HSE06 predicts that a nitrogen–hydrogen defect pair (N_O–H_i) in α-Al2O3 (R-3c) (charge +1, spin 1/2, about C1 symmetry, nucleus: Al with 5 O at 1.78 to 1.99 Å and 1 N at 2.22 Å, 2.22 Å from the atom with the most spin) (remark: the isotropic part lacks core polarization) has an isotropic hyperfine parameter a for ²⁷Al of -17.4 MHz and a b(²⁷Al) = (A∥ − A_iso)/2 of 2.52 MHz.

PBEsol on HSE06 geometries gives an aluminum antisite on the nitrogen site (Al_N) in wurtzite AlN (charge -1, spin 1/2, about Cs symmetry, nucleus: Al with 3 N at 1.87 to 1.91 Å and 1 Al at 2.27 Å, 2.27 Å from the atom with the most spin, mean of 2 alike) (remark: the isotropic part lacks core polarization) an isotropic hyperfine parameter a for ²⁷Al of 193 MHz and a b(²⁷Al) = (A∥ − A_iso)/2 of 19.9 MHz.